Computed values

crystal & system & theory & remark & O 1s binding energy shift in the initial-state approximation, relative to the O mean in the pristine film [eV] & initial-state ΔBE(O 1s) vs. the same atom without the defect [eV] \\
\hline
InGaZnO₄ in a low-density amorphous state at 5.24 g/cm³ & O atom (bonded to 1 In, 1 Ga and 1 Zn; 2.00 Å from the defect) at interstitial H (charge +1; as a hydroxyl; nearest metals Ga at 2.3 Å, Zn at 2.5 Å, In at 2.6 Å, Ga at 2.8 Å and Zn at 3.4 Å) & DFT (r2SCAN) & not checked against measurements; a learned potential made the glass; includes a lasting rearrangement of the glass; without the cell's charged background, about 0.2 eV higher per unit of positive charge; with the core hole its sign may differ & 0.04 & 0.18 \\